Calculated properties

| Compound | Space group | System | Theory | Result |
|---|---|---|---|---|
| Mn4Cr3 | I4/mmm | (101) face, t_film = 8.2 Å | PBEsol+DMFT | long-time d-shell moment in the paramagnet (maximum over sites) 1.514 μB; maximum instantaneous local moment of a d shell 2.533 μB; quasiparticle mass renormalisation 1.823 |
| InAu2La3Mg3 | P-62m | - | HISS | electronic DOS in a window of about ±0.2 eV centered on the Fermi energy 0.625 states/eV per atom |